DFT results

Within ωB97X-D3(BJ), the transition state of the gas-phase protolysis Ru(Me-amd)2(CO)2 + HN(CH3)2 → Ru(N(CH3)2)(Me-amd)(CO)2 + HMe-amd (singlet path; HMe-amd: N,N'-dimethylacetamidine, Me-amd: N,N'-dimethylacetamidinate) is found to have a breaking Ru–N bond length of 2.16 Å, a MBO(Ru–N) for the breaking bond of 0.42, a breaking H–N bond length of 1.35 Å, a MBO(H–N) for the breaking bond of 0.46, a length of the developing ruthenium–nitrogen bond of 2.10 Å and a Ru–N Mayer bond order (forming bond) of 0.55.